When FrO$_4$TaTl$_2$ [#121] is calculated with hybrid DFT (HSE06), the density is 7.726 g/cm³, the mean distance to the nearest neighbour is 2.264 Å, the lattice constant a is 6.705 Å, the lattice constant c is 8.383 Å and the mean distance from the Tl site to its 4 nearest neighbours is 2.722 Å.
When AuBaMg [#129] is calculated with DFT (LDA), the density of states within about 0.2 eV of the Fermi level is 0.709 states/eV per atom.
When zinc-blende CuO is calculated with DFT (LDA), the density of states within about 0.2 eV of the Fermi level is 1.114 states/eV per atom and the mean Fermi velocity is 2.947 10⁵ m/s.
When RhTi$_2$ [#139] is calculated with PET-OMAD-S (machine-learned potential), the elastic constant C44 is 90.10 GPa, the Poisson's ratio (Hill average) is 0.302, the longitudinal speed of sound in a polycrystal is 5.815 km/s, the transverse speed of sound in a polycrystal is 3.096 km/s and the elastic Debye temperature is 419.2 K. Experiment gives RhTi2 (phase not stated) a Debye temperature of 478 K (calorimetric).
When CaPbCdO2Cl2 [Cm] is calculated with DFT (r2SCAN), the static permittivity is 13.
We ran HSEsol on BeO$_2$Rb$_2$ [#139] and found that its volume is 20 Å³ per atom.
We ran hybrid DFT (HSE06) on As$_2$AuCu$_5$ [#139] (remark: doubtful: it includes the strain energy of another functional's geometry) and found that its energy of mixing from Cu3As and Au3As in the Pm-3m structure is -6.989 meV/atom.
When SeTe$_3$TiW [#156] is calculated with rVV10, the lowest optical phonon at the zone centre (negative if imaginary) is 19.55 cm⁻¹.
We ran DFT (r2SCAN) on AlB$_2$GaN$_4$ [#160] (at 9 GPa) and found that its change in volume is -3.252 %.
When AgAlSnTe4 [I-4] is calculated with DFT (r2SCAN), the lowest optical phonon at the zone centre (negative if imaginary) is 42.32 cm⁻¹.
We ran DFT-PBEsol on CsSrIrH6 [F-43m] and found that its shear modulus (Hill average) is 4.43 GPa, its Young's modulus (Hill average) is 12.70 GPa, its elastic constant C11 is 52.55 GPa, its elastic constant C12 is 22.57 GPa and its elastic constant C44 is 1.31 GPa.
When CdSbScTe [#160] is calculated with DFT (LDA), the volume is 34 Å³ per atom.